TiSn3S4Te3Se (Cm) by PBE+rVV10L (remark: doubtful: it includes the strain energy of another functional's geometry) → mixing energy relative to TiSn3S4Te4 and TiSn3S4Se4 in the R3m structure -10.85 meV/atom
monoclinic TiSn3S4Te2Se2 (Cm, monoclinic) by r2SCAN (remark: doubtful: it includes the strain energy of another functional's geometry) → mixing energy relative to TiSn3S4Te4 and TiSn3S4Se4 in the R3m structure -7.775 meV/atom